[mTASK] Nb2Mo2O11 (space group R-3m), 2D sheet, 1-layer: calculated E_gap = 3.43 eV